Simulation summary

When CrAsO₄ (Imma) is calculated with r²SCAN+U, the rms displacement along one axis at 0 K (Cr) is 0.037 Å, the rms displacement along one axis at 0 K (As) is 0.034 Å and the rms displacement along one axis at 0 K (O) is 0.056 Å.
We ran r2SCAN on TaVO₅ (P2₁/c) (remark: without LO-TO splitting) and found that its top optical phonon is 1068 cm-1.
We ran r²SCAN+U on pyroxene SrCoGe₂O₆ and found that its vibrational free energy (50 K) is 68 meV/atom, its vibrational free energy (100 K) is 67 meV/atom, its vibrational free energy (200 K) is 57 meV/atom, its vibrational free energy (298 K) is 40 meV/atom, its vibrational free energy (600 K) is -47 meV/atom and its vibrational free energy (1000 K) is -218 meV/atom.
We ran r²SCAN with spin–orbit coupling on p-type transport in CdBeTe₂ (Pmn2₁) and found that its highest power factor over relaxation time (300 K) is 5.0 ×10¹⁰ W/(m K² s), its highest power factor over relaxation time (600 K) is 14 ×10¹⁰ W/(m K² s) and its highest power factor over relaxation time (900 K) is 24 ×10¹⁰ W/(m K² s).